Computed values

compound & symmetry & case & theory & formation enthalpy [eV] \\
\hline
Zr2PdGe2 & P4/mbm & neutral Ge-on-Pd antisite defect (GePd), 30 atoms per supercell, pure elements as reference & PBEsol & 1.9 \\
TaNb14Sb & P4/mmm & neutral Nb vacancy (site 1 of 5), 32-atom cell, from the pure elements & PET-OMat-S (machine-learned potential) & 2.7 \\